Calculated properties

ZnGa2GeO6 (P-3m1); HLE17; computed bandgap energy: 0.21 eV
tetragonal CsBe4P3 (#123), 16 GPa; DFT-HSE06; computed bandgap energy: 0.97 eV
cubic Fr2MoCuI6 (#225), 0.5 GPa; PBEsol+U (remark: not the ground state; doubtful: the gap is so narrow that the bands may be crossed or inverted); computed bandgap energy: 0.04 eV
Zr2CO (P4/mmm); DFT-PBEsol; computed bandgap energy: 0.00 eV